## amorphous InGaZnO4 quenched at 270 K/ps, O atom (bonded to 2 Ga and 1 Zn at 1.86 to 2.10 Å), defect-free, quenched sample 8
r2SCAN meta-GGA results
remark: such values missed their lab check; a learned potential made the glass; the sign means little, as η is near 1
C_Q(¹⁷O): 2.62 MHz
electric field gradient asymmetry parameter: 0.97